CuNiZrTe₂ (P3m1)
functional: r2SCAN+rVV10
bulk modulus: 82 GPa

ZrMnAl (Cmcm)
functional: r2SCAN
spin polarisation of the current, negative for the minority spin: 0.00 %
lowest plasma frequency of any direction: 1.20 eV
highest plasma frequency of any direction: 1.63 eV
resistivity times mean free path: 42.9 10⁻¹⁶ Ω m²
resistivity times mean free path, along the best axis: 32.8 10⁻¹⁶ Ω m²
resistivity times mean free path, along the worst axis: 66.2 10⁻¹⁶ Ω m²

SrZnSi(101̄0) surface (P6₃/mmc)
functional: r2SCAN
work function: 3.27 eV

K₂Cd₂AsI₃ (P4̄m2)
functional: HSE06
theoretical band gap: 1.79 eV

PdPt5 (P-3m1)
functional: r2SCAN
energy of formation: 0.00 eV per atom

NaGaSe2 (I-42d)
functional: r2SCAN+rVV10, without spin-orbit coupling, at 300 K
density-of-states mass of the electrons: 0.24 mₑ
density-of-states mass of the holes: 0.67 mₑ

CuGaSiTe₄(100) surface (I4̄), slab: large
functional: the study of adsorption in HSE06+D4 (starting from r2SCAN+rVV10's structures)
adsorption energy of CO by HSE06+D4: -0.83 eV

ThRu₂P₂ (Pnma)
functional: r2SCAN+rVV10
shear modulus: 120 GPa
Young's modulus: 302 GPa

dialuminum tritelluride (Cc)
functional: the study of doping limits (r2SCAN, against HSE06's band edges)
p-type doping limit above the valence-band top: -0.17 eV
n-type doping limit below the conduction-band bottom: 0.49 eV
lower doping limit: -0.17 eV

CaFe4B4 (P42/n)
functional: r2SCAN
energy of formation: -0.26 eV per atom

AlReO₄ (C2/m)
functional: r2SCAN
net moment: 0.00 μB per atom

ScTi₂Mo₂Tc₂ (R3̄m)
functional: r2SCAN
net moment: 0.00 μB per atom

SrPoO₃ (Pnma)
functional: r2SCAN
energy of formation: -1.96 eV per atom

LiIn3As2Te2 (P-4m2)
functional: HSE06
theoretical least direct gap: 1.14 eV
theoretical band gap with spin-orbit coupling: 0.94 eV

Ca₃GeSe₃S (R3m)
functional: r2SCAN+rVV10
volume: 24.2 Å³ per atom

RbHf₉N₁₀ (P6₃/mmc)
functional: r2SCAN
bulk modulus: 216 GPa

ZrSn2O6 (P42/mnm)
functional: HSE06
theoretical band gap: 4.35 eV

Ba3O(O2)2 (I4mm)
functional: HSE06
theoretical band gap: 3.06 eV

Ca₂Y₂As₂SeS (I4/mmm)
functional: r2SCAN+rVV10
bulk modulus: 71 GPa

Co₄(HPO₂Cl)(H₂PO₂)₃Cl₄·4H₂O (P1)
functional: r2SCAN+U+rVV10
shear modulus: 9 GPa
Young's modulus: 23 GPa

Pd₅Au₄Sn(131) surface (Cmmm)
functional: r2SCAN
surface energy: 1.28 J/m²

Mg₅Zn₂AlSbTe₇ (Pmm2)
functional: r2SCAN+rVV10
bulk modulus: 43 GPa

Mg23SnW7MoO48 (P1)
functional: r2SCANh
largest atomic moment: 0.47 μB
magnetisation: 0.00 T

GaAlSe₃ (I4₁/amd)
functional: HSE06
theoretical least direct gap: 1.81 eV

NaInS2 (R-3m)
functional: evGW0 from r2SCAN
least direct gap by evGW0: 3.69 eV

lanthanum metaborate(001) surface (C2/c), against: Si
functional: HSE06, as a correction to r2SCAN
ionisation energy by HSE06: 7.74 eV
electron affinity by HSE06: 0.34 eV

Mg3WO6 (Pc)
functional: r2SCANh
volume: 10.1 Å³ per atom

Cs2MgTiO4 (Pca21)
functional: HSE06
theoretical band gap: 5.95 eV

Ti₂WRu₅B₂ (P4/mbm)
functional: r2SCAN
shear modulus: 155 GPa
Young's modulus: 394 GPa

monoclinic LaBiOS₂
functional: r2SCAN
density: 6.08 g/cm³
energy above competing phases: -7 meV/atom
cohesive energy: 4.94 eV/atom

Sr2Al2O5 (Ima2)
functional: HSE06
theoretical band gap: 4.70 eV

Ba₂(O₂)₃ (C2/m)
functional: r2SCAN
bulk modulus: 60 GPa